First-principles data

r2SCAN gives L12 NbIr3 a density of 18.75 g/cm³, an energy above competing phases of 9 meV/atom, a cohesive energy of 7.63 eV/atom and a states at Fermi level of 0.31 per eV per atom. Measurements on it find a density of 18.8 g/cm³ (L12).